4H-SiC (P63mc), interstitial vanadium (V, which isn't a vacancy), in the lowest form on its migration path by r2SCAN meta-GGA (remark: the supercell may bias an open shell's anisotropy; not checked against measurements) => lowest diagonal component of the elastic dipole tensor in its principal axes, for charge state +2 and a Fermi level at the valence band edge (positive if it swells the crystal) 4.0 eV, intermediate principal value of the elastic dipole tensor (positive = expansive) for charge state +2, Fermi level at the VBM 20.4 eV, highest elastic dipole principal value for the defect with charge +2, Fermi level at the top of the valence band (expansion positive) 20.4 eV
indium gallium zinc oxide (InGaZnO₄) (P2/m, no. 10), Se-for-O substitution, with its cations ordered, in its lowest form at each charge by HSE06 hybrid DFT (remark: not checked against measurements) => P_min (q = 0), lowest principal value of the elastic dipole tensor Pij (P > 0 for expansion) 15.5 eV, second-largest principal component of the elastic dipole tensor for charge state 0 (positive if the defect expands the lattice) 16.3 eV, largest eigenvalue of the defect force-dipole tensor at charge 0 (positive when the defect expands the lattice) 24.2 eV